DFT results

Within r2SCAN+rVV10, Pt(MeCp)Me3 adsorbed on bare Ru(0001) (coverage 0.99 × 10¹⁴ cm⁻², molecular state) (remark: partly dissociated, with a bond stretched by over 18%; at best metastable, as a reacted form is lower in r2SCAN+rVV10) is found to have a shortest bond from adsorbate Pt to surface Ru of 2.90 Å, a shortest bond from adsorbate C to surface Ru of 2.18 Å, a shortest bond from adsorbate H to surface Ru of 1.84 Å, a largest change in Pt-C bond length on adsorption of 0.637 Å, a largest change in C-H bond length on adsorption of 0.100 Å and a largest change in C-C bond length on adsorption of 0.067 Å.